Calculated properties

Task: estimate the DFT (r2SCAN) result for MnIrCu2 (space group I4/mmm).
Answer: cell volume per atom 12.9 Å³/atom

Task: estimate the MACE-MPA-0 (machine-learned potential) result for LiIrBi2O6 (space group R3).
Answer: second-order elastic constant C44 27.61 GPa, Poisson's ratio from the Hill-averaged bulk and shear moduli 0.219, polycrystalline longitudinal sound velocity 2.901 km/s, transverse sound velocity vt of the polycrystalline aggregate 1.740 km/s and ΘD (elastic) 242.2 K

Task: estimate the hybrid DFT (HSE06) result for Ga3BN3As (space group P3m1).
Answer: second-order elastic constant C13 66.99 GPa, second-order elastic constant C33 404.6 GPa, second-order elastic constant C44 90.80 GPa, Poisson's ratio from the Hill-averaged bulk and shear moduli 0.227, empirical Vickers hardness estimate 17.66 GPa and polycrystalline longitudinal sound velocity 7.543 km/s

Task: estimate the PET-OMAD-S (machine-learned potential) result for TaSrP2O8 (space group C2/m, no. 12) (ε_biax = -2% in the (001) plane).
Answer: lowest zone-center optical phonon frequency (negative if imaginary) -33.11 cm⁻¹

Task: estimate the DFT (r2SCAN) result for ordered YP0.25Sb0.75 (space group Cmmm, no. 65).
Answer: cell volume per atom 28.1 Å³/atom

Q: What does DFT (PBEsol) give for Al6Ir2CoNb2Ti (space group Cmmm, no. 65)?
A: The electronic density of states near the Fermi level (within about 0.4 eV) is 0.394 states/eV per atom, the GH is 96.89 GPa, the Hill-averaged Young's modulus is 245.2 GPa, the maximum phonon frequency at Γ (simulation cell) is 393.4 cm⁻¹, the energy relative to the composition-weighted average of Ti3CoIr2Al6 and Nb3CoIr2Al6 in their Cmmm forms is -12.81 meV per atom and the Poisson's ratio from the Hill-averaged bulk and shear moduli is 0.265.

Task: estimate the PBE0 result for MgBa2Te2F2 (space group P-4m2, no. 115) (remark: without LO-TO splitting).
Answer: highest phonon wavenumber at q = 0 (without LO–TO splitting) 308 cm⁻¹

Q: What does PET-OMat-S (machine-learned potential) give for BaBiSe3 (space group C2/m)?
A: The formation energy is -0.97 eV per atom.

Task: estimate the PET-MAD-S 1.6 (machine-learned potential) result for Ca3S2Se (space group P-3m1) (-3.6% biaxial strain in the (10-10) plane, other dimensions held).
Answer: strain energy per atom 28.83 meV per atom and ⟨σ∥⟩ (tension positive) -5.733 GPa

Q: What does SG4 give for Au4Si (space group I-42m, no. 121) (uniaxially strained by -4.5% along [110])?
A: The lowest zone-center optical phonon frequency (negative if imaginary) is 29.08 cm⁻¹.

Task: estimate the DFT (PBEsol) result for Pd5In (space group P-6m2) (on the lattice of Ag5In).
Answer: c-axis resistivity scaling figure of merit (ρ0λ) 15.55 10⁻¹⁶ Ω m²

Q: What does HISS give for MnCuYGe2 (space group I-4m2, no. 119) (uniaxially strained by +0.75% along [110])?
A: The electronic density of states near the Fermi level (within about 0.2 eV) is 0.305 states/eV per atom, the electron spin polarization in an energy window around EF is -49.59 %, the largest atomic spin magnetic moment is 4.220 μ_B, the strain energy per atom is 0.410 meV per atom and the longitudinal stress in uniaxial tension (+) or compression (−) is 0.973 GPa.

Task: estimate the DFT (r2SCAN) result for SnK4GeSe2Te2 (space group Pm, no. 6).
Answer: εs 13.3

Task: estimate the DFT (r2SCAN) result for MnCo5Pd2 (space group I4/mmm).
Answer: crystallographic density Dx 9.368 g/cm^3, mean distance to the closest neighbouring atom 2.599 Å, a-axis lattice constant 5.198 Å, c-axis lattice parameter 7.380 Å and average nearest-neighbor distance at the 12-coordinate Pd site 2.602 Å

Q: What does rVV10 give for TaWSe2Te2 (space group P3m1) (-0.5% biaxial strain in the (0001) plane)?
A: The electronic density of states near the Fermi level (within about 0.2 eV) is 0.529 states/eV per atom, the strain energy per atom is 0.646 meV per atom and the ⟨σ∥⟩ (tension positive) is -0.804 GPa.

Task: estimate the DFT (PBEsol) result for Na3La3S3Te2Se (space group Cm).
Answer: K0 35 GPa

Q: What does DFT (r2SCAN) give for In2Se5 (space group I4/m)?
A: The electron effective mass is 0.22 mₑ.

Task: estimate the hybrid DFT (HSE06) result for MgYB4 (space group P6/mmm, no. 191) (periodic 2/2 multilayer).
Answer: cell volume per atom 10.8 Å³/atom

Task: estimate the DFT (PBEsol) result for BeK2GeTe4 (space group I-4, no. 82) (ε_biax = +1% in the (001) plane).
Answer: cell volume per atom 32.8 Å³/atom

Task: estimate the PET-OMat-S (machine-learned potential) result for TaBiSr2O6 (space group Fm-3m, no. 225).
Answer: lowest zone-center optical phonon frequency (negative if imaginary) -194.6 cm⁻¹

Q: What does DFT (PBEsol) give for CuScMg (space group Cmcm, no. 63)?
A: The cell volume per atom is 17.8 Å³/atom.

Q: What does CAM-B3LYP give for Ga2GeTe (space group I-42d)?
A: The calculated minimum direct energy gap is 3.085 eV.

Q: What does PET-OMAD-S+D3(BJ) (machine-learned potential) give for Pb3Zn2Te5 (space group I-4m2, no. 119) (at the lattice parameters of Zn2Hg3Te5)?
A: The lowest zone-center optical phonon frequency (negative if imaginary) is -54.98 cm⁻¹.

Q: What does PET-MAD-S 1.6 (machine-learned potential) give for CsNbS2 (space group P-6m2)?
A: The GH is 44.75 GPa, the Hill-averaged Young's modulus is 112.2 GPa, the second-order elastic constant C11 is 145.5 GPa, the second-order elastic constant C12 is 49.89 GPa, the second-order elastic constant C13 is 31.59 GPa and the second-order elastic constant C33 is 164.9 GPa.

Task: estimate the DFT (PBEsol) result for RhLaSi (space group P4/nmm, no. 129) (at the lattice parameters of CaRhSi).
Answer: electronic density of states near the Fermi level (within about 0.2 eV) 0.728 states/eV per atom

Task: estimate the AM05 result for W3Mo2V (space group P4/mmm, no. 123).
Answer: cell volume per atom 15.0 Å³/atom

Task: estimate the DFT (r2SCAN) result for MgCaTe2 (space group R-3m, no. 166).
Answer: formation energy -1.44 eV per atom

Task: estimate the MS0 result for PbBeGe2P4 (space group I-4, no. 82).
Answer: electronic density of states near the Fermi level (within about 0.2 eV) 0.446 states/eV per atom

Q: What does PET-OMat-S (machine-learned potential) give for WGe5C6 (space group C222)?
A: The lowest zone-center optical phonon frequency (negative if imaginary) is 135.6 cm⁻¹.

Task: estimate the MACE-MPA-0 (machine-learned potential) result for Hf2BiNaO6 (space group Imm2, no. 44) (+2% [001] uniaxial strain, lateral dimensions fixed).
Answer: strain energy per atom 3.438 meV per atom and longitudinal stress in uniaxial tension (+) or compression (−) 3.923 GPa

Task: estimate the optB86b-vdW result for LiVPd2 (space group P4/mmm).
Answer: calculated VBM–CBM gap 0.00 eV

Task: estimate the hybrid DFT (HSE06) result for C11b AlCr2 (space group I4/mmm, no. 139) (ε_biax = +0.8% in the (110) plane) (remark: without LO-TO splitting).
Answer: highest phonon wavenumber at q = 0 (without LO–TO splitting) 434 cm⁻¹